1. α-cristobalite SiO2(101) surface with 4.9 single silanol groups per nm², N atom (in C6H16MoN3; bonded to 2 C and Mo) of the adsorbed product of the step O-Mo(NtBu)2(NMe2)* → O-Mo(NtBu)(NMe2)(NH)* + Me2C=CH2 (earlier: Mo(NtBu)2(NMe2)2 binds at O-H and loses NMe2 as HNMe2), surface concentration Γ = 0.61 nm⁻²: r2SCAN ΔSCF on r2SCAN+rVV10 geometries (remark: not checked against measurements; the product may have lower forms) core-level N 1s binding-energy shift (relative to N bonded to 2 C and Mo in gaseous Mo(NtBu)2(NMe2)2) 1.07 eV, initial-state part of the N 1s shift (relative to N bonded to 2 C and Mo in gaseous Mo(NtBu)2(NMe2)2) 1.56 eV, final-state (screening) part of the N 1s shift (relative to N bonded to 2 C and Mo in gaseous Mo(NtBu)2(NMe2)2) -0.49 eV